At the rMS-RPBEl level, Zr3Ti3Ge2Si (P-62m, no. 189) shows a formation energy per atom of -0.8 eV atom⁻¹.
According to r2SCAN-L, WPt2 (Cmcm) (remark: doubtful: it includes the strain energy of another functional's geometry) has a formation energy per atom of -0.3 eV atom⁻¹.